Computed values

We ran r²SCAN on AcScUO6 [P-31c] and found that its electron occupation of the 6d subshell per uranium atom is 1.7, its occupied U 6d band center relative to the valence band maximum is -3.12 eV, its electron occupation of the 5f subshell per uranium atom is 2.4, its occupied U 5f band center relative to the valence band maximum is -1.71 eV, its electron occupation of the 2p subshell per oxygen atom is 4.7 and its occupied O 2p band center relative to the valence band maximum is -1.93 eV.